Simulation summary

amorphous Si3N4 surface terminated with 4.3 NH2 and 4.3 NH groups per nm², band of the rock of NH2 bonded to Si (the higher in wavenumber of 2 such; one mode per cell) at the reacting site after the step N-H* + Hf(NMe2)4 → N-Hf(NMe2)3* + HNMe2, supercell cross-section 1.2 nm² | PBEsol (remark: such values missed their lab check in r2SCAN+rVV10; one small patch, and a learned potential made the glass; the product may have lower forms) | harmonic vibrational wavenumber ν̃ 896 cm^-1
Ru30Ta45N25 with an amorphous structure, simulated melt quench, clamped nuclei | r2SCAN + Kubo-Greenwood on PBEsol geometries (remark: this method missed its lab check on glasses; a learned potential made the glass) | resistivity at 0 K 202 μΩ-cm
boron monoarsenide (BAs) (space group F-43m), N on As's site at the As core of the 90° Shockley partial, Burgers vector 1/6⟨112⟩, line along ⟨110⟩, glide plane (111), core structure: glide set, with the double-period reconstruction, one defect per 13.5 Å of line | dielectric-dependent r2SCAN hybrid on r2SCAN geometries (remark: the same calculation in r2SCAN missed its lab check in Si; includes the potential of a charged line, which depends on the cell) | E_bind to the dislocation, positive when bound, E_F at 46% of E_g from the valence band maximum, q_core = -2 and q_bulk = 0 2.83 eV
polar orthorhombic hafnium(IV) oxide (space group Pca21), substitutional nitrogen impurity at the oxygen site neighboring a substitutional tantalum impurity at the hafnium site, charge +1, spin 1/2, on the O site with 3 Hf at a mean 2.10 Å, about C1 symmetry, nucleus: Hf with 6 O at 2.03 to 2.24 Å and 1 N at 2.25 Å, 2.25 Å from the atom with the most spin | r2SCAN on HSE06 geometries (remark: the electron may be partly the host's own) | integrated spin magnetization in the atom's Voronoi volume -0.007 electrons